Computed values

bare Ru(0001), reaction [C11H26NSi]* + HfCp(NMe2)3 → NMe2* + [C11H26NSi]Hf(C5H5)(NMe2)2* (HfCp(NMe2)3 = (cyclopentadienyl)tris(dimethylamido)hafnium) at a full inhibitor layer of (dimethylamino)dimethyl(octyl)silane (bound by SiMe2(nOct)(NMe2) → SiC12H28N* + ½ H2; 1.9 per nm²), less one molecule per cell,, 1.57 nm² cell | optB88-vdW//r²SCAN+rVV10 (remark: not checked against measurements; from a constrained structure, not a true saddle; the reference layer relaxed to a lower form) | TS energy relative to separated reactants: 2.00 eV | activation energy E$_{a}$ referenced to the adsorbed state: 3.36 eV
clean (100) facet of Cu, reaction Ru(tmm)(CO)3 → Ru(tmm)(CO)2* + CO* (Ru(tmm)(CO)3 = tricarbonyl(trimethylenemethane)ruthenium) at a full inhibitor layer of aniline (bound by aniline → C6H6N* + ½ H2; 3.9 per nm²), less one molecule per cell,, 1.01 nm² cell | optB88-vdW//r²SCAN+rVV10 (remark: not checked against measurements; the inhibitors move aside, over an unknown barrier; the top may be a constrained point on the way into the layer) | TS energy relative to separated reactants: -0.45 eV | inhibitor-induced shift in transition-state energy (inhibited minus uninhibited surface, each at its best site): 0.02 eV
bare TiN(100) surface, reaction CCTBA → Co2(CO)6* + C6H10* (CCTBA = dicobalt hexacarbonyl tert-butylacetylene) at a full inhibitor layer of aniline (bound by aniline → C6H6N* + ½ H2; 4.5 per nm²), 1.78 nm² cell | rev-vdW-DF2//r²SCAN+rVV10 (remark: not checked against measurements; a surface atom is drawn up, over an unknown barrier; from a constrained structure, not a true saddle; its electronic state is in doubt; the inhibitors move aside, over an unknown barrier) | TS energy relative to separated reactants: 5.11 eV | activation energy E$_{a}$ referenced to the adsorbed state: 5.65 eV
bare W(110), reaction MoO2Br2 → MoO2Br* + Br* at a full inhibitor layer of bis(dimethylamino)dimethylsilane (bound by SiMe2(NMe2)2 → SiC4H12N* + C2H6N*; 1.3 per nm²), less one molecule per cell,, 1.48 nm² cell | optB88-vdW//r²SCAN+rVV10 (remark: not checked against measurements; an unconfirmed saddle; other bonds change too) | TS energy relative to separated reactants: -4.31 eV | inhibitor-induced shift in transition-state energy (inhibited minus uninhibited surface, each at its best site): 0.65 eV
a-SiO$_{2}$ (4.1 OH/nm²), reaction O-[C10H23Si]* + HfCl4 → O-HfCl3* + [C10H23Si]Cl at a full inhibitor layer of (dimethylamino)dimethyl(octyl)silane (bound by SiMe2(nOct)(NMe2) + H* → SiC10H23* + C2H7N; 2.8 per nm²), 1.45 nm² cell | HSE06-D3(BJ)//r²SCAN+rVV10 (remark: not checked against measurements; an unconfirmed saddle; one patch of a glass that a learned potential made; the slab has a lower form) | TS energy relative to separated reactants: 1.62 eV | activation energy E$_{a}$ referenced to the adsorbed state: 2.41 eV
hydroxylated monoclinic ZrO2(-111), with 4.5 bridging OH per nm², carrying the product of Mo(PhEt)2 → Mo(PhEt)* + PhEt, reaction Mo(PhEt)* + H2 → MoH(PhEt·H)*, 1.33 nm² cell | HSE06-D3(BJ)//r²SCAN+rVV10 (remark: not checked against measurements; a lower path may exist; the precursor's own reaction is doubtful) | TS energy relative to separated reactants: 0.26 eV
(2×1) oxygen-covered Mo(110) surface (½ ML in threefold sites), reaction MoO2Cl2 → MoO2Cl* + Cl* at a full inhibitor layer of aniline (bound by aniline → C6H6N* + ½ H2; 3.9 per nm²), 1.82 nm² cell | r²SCAN+rVV10 (remark: not checked against measurements; the inhibitors move aside, over an unknown barrier; the top may be a constrained point on the way into the layer) | TS energy relative to separated reactants: 0.16 eV | inhibitor-induced shift in transition-state energy (inhibited minus uninhibited surface, each at its best site): 2.29 eV
a-Al$_{2}$O$_{3}$ (7.2 OH/nm²), reaction O-[C8H11O2Si]* + MoO2Cl2 → O-MoOCl2(O[C8H11O2Si])* at a full inhibitor layer of trimethoxy(phenyl)silane (bound by SiPh(OMe)3 + H* → SiC8H11O2* + CH4O; 1.8 per nm²), 1.11 nm² cell | HSE06-D3(BJ)//r²SCAN+rVV10 (remark: not checked against measurements; a higher saddle may lie on the way; an unconfirmed saddle; one patch of a glass that a learned potential made; the slab has a lower form) | TS energy relative to separated reactants: -0.58 eV | activation energy E$_{a}$ referenced to the adsorbed state: 0.34 eV
amorphous HfO2 with 6.7 OH per nm², reaction O-H* + MoO2Cl2 → O-MoO2Cl* + HCl at a full inhibitor layer of bis(dimethylamino)dimethylsilane (bound by SiMe2(NMe2)2 + H* → SiC4H12N* + C2H7N; 1.7 per nm²), 1.19 nm² cell | r²SCAN+rVV10 (remark: not checked against measurements; a structure isn't fully relaxed; from a constrained structure, not a true saddle; one patch of a glass that a learned potential made) | TS energy relative to separated reactants: -0.87 eV | activation energy E$_{a}$ referenced to the adsorbed state: 0.82 eV | inhibitor-induced shift in transition-state energy (inhibited minus uninhibited surface, each at its best site): 0.24 eV
hydroxylated hexagonal La2O3(0001), with 10.0 OH per nm², reaction O-H* + Hf(NMe2)4 → O-Hf(NMe2)3* + HNMe2 (Hf(NMe2)4 = tetrakis(dimethylamido)hafnium), 1.20 nm² cell | rev-vdW-DF2//r²SCAN+rVV10 (remark: r2SCAN+rVV10 missed its lab check on barriers; a lower path may exist; other bonds change too; the slab has a lower form; the surface has many forms, and lower ones may exist) | TS energy relative to separated reactants: -1.29 eV
amorphous Si$_{3}$N$_{4}$, surface groups: 4.3 NH$_{2}$/nm² + 4.3 NH/nm², reaction N-H* + HfCp(NMe2)3 → N-Hf(NMe2)3* + CpH (HfCp(NMe2)3 = (cyclopentadienyl)tris(dimethylamido)hafnium), 1.16 nm² cell | ωB97M-V//r²SCAN+rVV10 (remark: r2SCAN+rVV10 missed its lab check on barriers; crowded by its periodic images; its edge-sharing tetrahedra may be unusually reactive; one patch of a glass that a learned potential made; the slab has a lower form) | TS energy relative to separated reactants: 0.40 eV
hydroxylated w-ZnO(0001) with 5.6 bridging OH nm⁻², reaction O-H* + Hf(NMe2)4 → O-Hf(NMe2)3* + HNMe2 (Hf(NMe2)4 = tetrakis(dimethylamido)hafnium) at a full inhibitor layer of (dimethylamino)trimethylsilane (bound by SiMe3(NMe2) + H* → SiC3H9* + C2H7N; 2.8 per nm²), less one molecule per cell,, 1.44 nm² cell | rev-vdW-DF2//r²SCAN+rVV10 (remark: not checked against measurements; other bonds change too; the polar slab has an unscreened field) | TS energy relative to separated reactants: -0.74 eV | activation energy E$_{a}$ referenced to the adsorbed state: 0.53 eV | inhibitor-induced shift in transition-state energy (inhibited minus uninhibited surface, each at its best site): 1.76 eV | ΔE$_{rxn}$ (separated reactants → adsorbed products): -1.10 eV | ΔE$_{rxn}$ (separated reactants → separated products): -0.88 eV